Cs3BAs2 [C2/c] by DFT (r2SCAN) -> E_f -0.22 eV per atom